Computed values

DFT-r2SCAN run on Y3SbO7 (P-1) finished: energy above hull = 0.0 meV/atom, cohesive energy = 6.41 eV/atom, density = 5.70 g/cm³, formation energy with spin-orbit coupling = -3.239 eV/atom
r2SCAN+rVV10 run on C12H13Br2N3Pd (P-1) finished: energy above hull = 235 meV/atom, cohesive energy = 4.73 eV/atom, density = 2.30 g/cm³